Simulation summary

Formula & Case & Theory & Remark & Result \\
\hline
an O vacancy holding one H in amorphous InGaZnO4 of low density (5.24 g/cm³) & mean over sites, Fermi level at the conduction band minimum, against ½O2 and ½H2 & HSE06 (relaxed in HSE06) & a learned potential made the glass; not checked against measurements; some of its traps are shallow in r2SCAN, and may ionise in a larger cell & formation energy in charge state -1 4.16 eV \\
C(ads) on Rh(111) predosed with I to 4.0 atoms per nm² & surface cell area 1.01 nm² & r2SCAN+rVV10//rev-vdW-DF2 & the same calculation in rev-vdW-DF2 missed its lab check on clean surfaces; the slab's lower magnetic state isn't used & energy of formation from CH$_4$(g) and H$_2$(g) 1.88 eV; change in adsorption energy relative to the clean surface (positive = weaker binding) 0.48 eV \\
CCH$_2$CH$_2$CCCH$_2$CHC adsorbate on Ir(111) & - & r2SCAN+rVV10//rev-vdW-DF2 & the same calculation in rev-vdW-DF2 missed its lab check & energy of formation from CH$_4$(g) and H$_2$(g) 6.78 eV \\
CH$_3$C(O)CHCHCHC adsorbate on Ru(0001) & - & optB88-vdW//rev-vdW-DF2 & the same calculation in rev-vdW-DF2 missed its lab check & formation energy relative to CH$_4$(g), H$_2$O(g) and H$_2$(g) 4.60 eV \\
CH3N(CH2)CH3 adsorbed on Mo(110) & - & r2SCAN+rVV10//rev-vdW-DF2 & the same calculation in rev-vdW-DF2 missed its lab check & formation energy relative to CH$_4$(g), NH$_3$(g) and H$_2$(g) 1.59 eV \\